With r2SCAN+rVV10, we obtain for the reaction Ga(CH3)3(g) → Ga(CH3)2* + CH3* (dissociative adsorption; Ga(CH3)2 goes to the N atom and CH3 to the In atom) at two bonded surface atoms (bare In and bare N) on bare InN(11-20) surface (surface cell area 1.40 nm²) a Bader charge of reacting N (TS) of -1.57 e, a Bader charge of reacting In (TS) of 1.54 e, a Bader charge of reacting Ga (TS) of 1.40 e and a Bader charge of reacting C (TS) of -0.54 e. Calculations on the reaction Ga(CH3)2* → GaCH3* + CH3* (decomposition of an adsorbed fragment; the group's CH3 moves to a surface Al atom that is three or more bonds from its site, and its Ga atom bonds to a surface N atom that is two bonds from its site) at two bonded surface atoms (Al-H and N-Ga(CH3)2) on otherwise clean AlN(10-10) (1.23 nm² cell) with r2SCAN+rVV10 yield a Bader charge of reacting N (TS) of -2.39 e, a Bader charge of reacting Al (TS) of 2.48 e, a Bader charge of reacting Ga (TS) of 1.43 e and a Bader charge of reacting C (TS) of -0.74 e.